Calculations on AuS (space group P21/c) with r2SCAN+D3(BJ) yield a minimum nearest-neighbour distance for Au of 2.311 Å.